DFT results

Compound, Space group, Theory, Remark, Magnetic moment [μB/atom]
Hg3Rh2S6, C2/m, r²SCAN+rVV10, -, 0.00
Ba3Fe2O8, C2/m, r²SCAN, -, 0.00
Na₂ThGeSe₄, P2/m, r²SCAN+rVV10, -, 0.00
α-sodium metaaluminate, R3̄m, r²SCAN, -, 0.00
Na(ClO4)Ne4, F-43m, PBE0, -, 0.00
Sr₄FeIrO₈, Cmmm, r²SCAN, the magnetic order is undecided, 0.50
Li3Ni4O8, R-3, r²SCAN+U, the magnetic order is undecided, 0.07
Ra₂RuH₆, Fm3̄m, r²SCAN, -, 0.00
CaMn3O6, R-3, r²SCAN, -, 0.00
YBiCl₆, P6̄, r²SCAN+D4, -, 0.00
TiTaV2C4, I4/mmm, r²SCAN, -, 0.00
LaV₂B₆, Immm, r²SCAN, -, 0.00
CeFe4B4, P42/n, r²SCAN, -, 0.00
Cr₃CN, Cmcm, r²SCAN, -, 0.00
RbF₃, C2/m, PBE0, -, 0.25
lead fluosilicate (PbSiF₆), R3̄m, r²SCAN, -, 0.00
Y₆OsInSn, Immm, r²SCAN, -, 0.00
Y₁₂Co₇, Im3̄, r²SCAN, -, 0.05
Li4OsO5, I4/m, r²SCAN, -, 0.00
KCo₂F₇, I4/mmm, r²SCAN+U, -, 0.00
Li₃NdMg₂Pt₃, Amm2, r²SCAN, 4f moments left out, 0.00
Cs₂AgPdCl₅, P4/mmm, r²SCAN+rVV10, -, 0.00
scandium orthoniobate (ScNbO₄), P4̄2₁m, r²SCAN, -, 0.00
CeRe₂CuSi₂, Cmcm, GGA-PBE, -, 0.00